Formula, Symmetry, Functional, Remark, Calculated band gap [eV], experiment
Ho-Ni-Ga compound HoNiGa₂, #63, DFT (r2SCAN), 4f levels left out, 0.00, -
CrTiV₂O₁₀ (chromium titanium vanadium oxide), #115, hybrid DFT (HSE06), -, 2.57, -
Cu-In-Al compound Cu₂InAl₃, #115, DFT (r2SCAN), -, 0.00, -
RbK2ZnF6, P21/c, hybrid DFT (HSE06), -, 1.08, -
CrSeCl, #156, hybrid DFT (HSE06), -, 2.44, -
Li₂PuSnBr₈ (lithium plutonium tin bromide), #2, hybrid DFT (HSE06), -, 0.91, -
C₅H₉N₃O₂, #14, hybrid DFT (HSE06), -, 5.65, -
Na₂TiF₆ (sodium titanium fluoride), #150, hybrid DFT (HSE06), -, 7.22, -
Li₃PrP₂ (lithium praseodymium phosphide), #164, hybrid DFT (HSE06), 4f levels left out, 0.65, -
langasite-type Sr₃Fe₃SbSi₂O₁₄, -, hybrid DFT (HSE06), -, 4.05, -
In2CrF6, P-1, hybrid DFT (HSE06), -, 2.84, -
Rb₂Cu₂HfSe₄ (rubidium copper hafnium selenide), #12, r2SCAN+rVV10, -, 0.07, -
KNiPuSe₃ (potassium nickel plutonium selenide), #11, r2SCAN+rVV10, -, 0.00, -
Rb₂Cu₂PuTe₄ (rubidium copper plutonium telluride), #12, r2SCAN+rVV10, -, 0.00, -
RbCoTaS3, P21/m, DFT (r2SCAN), -, 0.00, -
Rb3K3SrI8, R-3m, hybrid DFT (HSE06), -, 5.06, -
CeIr2Si2, I4/mmm, DFT (r2SCAN), -, 0.00, "CeIr2Si2 (phase not stated): band gap 0 eV (a metal, no gap)"
Tl₅RhO₄ (thallium rhodium oxide), #12, r2SCAN+rVV10, -, 0.00, -
Cu4NiSi2S7, P1, hybrid DFT (HSE06), -, 1.50, -
AgBSe₂, #2, hybrid DFT (HSE06), -, 2.34, -
Fe-Ni-Ir compound FeNiIr₂, #123, hybrid DFT (HSE06), -, 0.00, -
Ca2Cu3Ga5, Ibam, DFT (r2SCAN), -, 0.00, -
ScZrRhZn, F-43m, DFT (r2SCAN), -, 0.00, -
CaSn(PO4)2, P-3, hybrid DFT (HSE06), -, 5.76, -